Within HSE06, a Bi_Si-Nᵢ pair in diamond cubic silicon (charge +1, spin 1/2, about Cs symmetry, nucleus: Si with 1 N at 1.73 Å and 3 Si at 2.30 to 2.56 Å, with the most spin) (remark: sensitive to the k-mesh) is found to have an atomic spin population (Voronoi partitioning) of 0.342 electrons, a s-projected spin magnetization within the atom's PAW sphere of 0.015 electrons, a local p-channel spin population (PAW-sphere projection) of 0.124 electrons and an integrated d spin density inside the atomic PAW sphere of 0.002 electrons.
Bi2 cluster on freestanding monolayer MoS₂ with one in 16 top S atoms missing (putative global minimum, unreacted with the surface) was studied in PBEsol (remark: the same calculation in r2SCAN+rVV10 missed its lab check; each separated part has a vacancy of its own; the flat form isn't level), where its binding energy per atom relative to isolated adatoms (positive = bound) equals -0.99 eV and its detachment energy of one atom to an isolated adatom equals -1.98 eV.
gaseous Zn(OH)(Me-amd) (name: (N,N'-dimethylacetamidinato)(hydroxo)zinc) was studied in binary-encounter-Bethe (BEB) theory on G0W0 levels//ωB97X-D3(BJ) (remark: not checked against measurements), where its electron-impact total ionization cross section (TICS) at 70 eV equals 19.4 Å², its electron-impact total ionization cross section (TICS) at 100 eV equals 19.6 Å², its electron-impact total ionization cross section (TICS) at 200 eV equals 16.6 Å², its electron-impact total ionization cross section (TICS) at 500 eV equals 10.4 Å² and its electron-impact total ionization cross section (TICS) at 1000 eV equals 6.55 Å².
Within PBEsol, the band of the skeletal bend at N bonded to two C and two Ir (mixed with the skeletal bend at Ir bonded to 9 Ir and N; antisymmetric Ir-N stretch of N bonded to two C and two Ir; the 2nd highest in wavenumber of 3 such; one mode per cell) at the reacting site after the step Hf(NMe2)4 → Hf(NMe2)3* + NMe2* on Ir(111) with no preadsorbed species (1.0 nm² supercell) (remark: such values missed their lab check in r2SCAN+rVV10; the product may have lower forms) is found to have a wave number (harmonic) of 417 cm^-1.
An Ag_Cd-P_Te pair in cubic cadmium telluride (charge +2, Cs symmetry, local vibrational mode: the highest of 4, mainly a stretch of Ag-P) was studied in r²SCAN (remark: the structure may be metastable in r2SCAN), where its fractional contribution of the defect's phosphorus atom to the kinetic energy of the mode equals 0.76, its mode kinetic energy fraction on Ag at 2.33 Å from the defect's P equals 0.23 and its vibration angle of the defect's P atom from a ⟨111⟩ direction equals 4 °.
Within r²SCAN on HSE06 geometries, a Cu_Zn-S_O pair in wurtzite zinc oxide (space group P6₃mc) (charge +1, spin 1, about Cs symmetry, nucleus: O with 1 Cu at 1.88 Å and 3 Zn at 1.98 to 2.02 Å, 1.88 Å from the atom with the most spin, mean of 2 alike) (remark: another electronic state than HSE06's) is found to have a quadrupolar coupling constant χ of oxygen-17 of -1.62 MHz and an atomic spin population (Voronoi partitioning) of 0.154 electrons.
Within rev-vdW-DF2, TiCpCl3 adsorbed on Al-terminated Al3Ti(110) precovered with 2.9 CH3CH(CH2)CH3 per nm² (1.4 nm² cell) (remark: this method missed its lab check on clean surfaces; the program warned about an electronic state; the search may have missed a lower arrangement of the layer) is found to have a binding energy to the surface (negative if bound) of -0.87 eV and a change in adsorbate binding energy from the clean surface (positive = weakened, negative = strengthened) of 0.05 eV.
A Ga atom (bonded to 6 O; 3.05 Å from the defect) at an O vacancy holding one H (charge +1; as H on metal; the missing O was bonded to 3 Ga; nearest metals Ga at 1.9 Å, Ga at 2.1 Å, Ga at 2.1 Å, Ga at 3.0 Å and Ga at 3.2 Å) in glassy Ga₂O₃ was studied in HSE06 on r²SCAN geometries (remark: such values missed their lab check; a learned potential made the glass), where its C_Q(⁷¹Ga) equals 13.7 MHz.
Within HSE06, La on Hf's site next to a vacancy of O in HfO2 (space group Pca21) (in its lowest form at each charge) (remark: not checked against measurements) is found to have an ε(0/-1) − Ev of 4.61 eV, a pressure coefficient of the (0/-1) charge transition level with respect to the valence band edge of 7 meV/GPa and a pressure coefficient of the depth of the (0/-1) charge transition level below the conduction band edge of 2 meV/GPa.
A Ga atom (bonded to 4 O at 1.82 to 1.94 Å) in amorphous Ga-Zn oxide (Ga:Zn = 2:1) (defect-free, quenched sample 6) was studied in r²SCAN (remark: such values missed their lab check; a learned potential made the glass), where its C_Q(⁷¹Ga) equals -21.5 MHz and its electric-field-gradient (EFG) asymmetry η equals 0.58.
Within HSE06-D3(BJ) on r²SCAN+rVV10 geometries, one Cl2 molecule on free-standing monolayer h-BN with a triangular 16-atom hole (ten B and six N) whose 12 rim atoms are replaced by O (relaxed defect asymmetric between its two sides, one designated the upper) (remark: r2SCAN+rVV10 missed its lab check on the few such cases measured) is found to have an adsorption energy (in its physisorption well on the way in from above, negative if bound) of -0.227 eV.
The point defect Nb_Ga in 3C-gallium phosphide (charge +1, spin 1/2, about D2d symmetry, nucleus: P with 4 Ga at 2.35 to 2.36 Å, 5.96 Å from the atom with the most spin, mean of 8 alike) was studied in r²SCAN on HSE06 geometries (remark: the isotropic part lacks core polarization), where its isotropic hfcc a(³¹P) equals 7.33 MHz and its axial hyperfine parameter b of phosphorus-31 (with A∥ = a + 2b) equals 1.10 MHz.
An O atom (bonded to 1 In and 3 Zn; 2.86 Å from the defect) at an O vacancy holding two H (charge +2; as one H on metal and a hydroxyl; the missing O was bonded to 4 Zn; nearest metals Zn at 1.8 Å, Zn at 2.1 Å, Zn at 2.7 Å, Zn at 2.9 Å and Ga at 3.5 Å) in amorphous In-Ga-Zn oxide (In:Ga:Zn = 1:3:6) was studied in HSE06 on r²SCAN geometries (remark: such values missed their lab check; a learned potential made the glass; the sign means little, as η is near 1), where its ¹⁷O C_Q equals -1.96 MHz.
HCOOH* to HCO* + OH* conversion on a chd-precovered Ru(0001) surface (1.3 chd per nm²) (1.59 nm² cell, chd: 1,3-cyclohexadiene) was studied in optB88-vdW//rev-vdW-DF2 (remark: the same calculation in rev-vdW-DF2 missed its lab check on clean surfaces' barriers; an adsorbed state may be short-lived; the search may have missed a lower arrangement of the layer), where its ETS − E(separately adsorbed products) equals 0.69 eV.
One impact of a neutral 25 eV Ne atom on structurally reorganized variant of NH₂- and NH-bearing amorphous Si₃N₄ (incident along the normal, aimed at a point 0.1 Å from the highest Si atom, on a line that passes 0.60 Å from H 0.7 Å above the top and 0.66 Å from N at the top, slab at 0 K) was studied in RPBE molecular dynamics (remark: not checked against measurements; one trajectory, not a mean; a learned potential made the glass), where its max. Ne depth relative to the highest host atom (positive below, negative above) equals -0.01 Å and its greatest recoil energy of any of the slab's atoms equals 10.29 eV.
Within r²SCAN, a Ga atom (bonded to 4 O; 1.88 Å from the defect) at an O vacancy (charge +2; the missing O was bonded to 1 In and 2 Ga; nearest metals Ga at 1.9 Å, In at 2.2 Å, Ga at 2.3 Å, Ga at 3.2 Å and Ga at 3.3 Å) in a-InGaO (In:Ga = 1:5) (remark: not checked against measurements; a learned potential made the glass; without the cell's charged background, about 0.2 eV higher per unit of positive charge; with the core hole its sign may differ) is found to have a Ga 1s BE shift (initial state only) vs. mean Ga BE of the defect-free film of 0.18 eV and an initial-state chemical shift of the Ga 1s XPS binding energy from the same atom's defect-free value of 0.12 eV.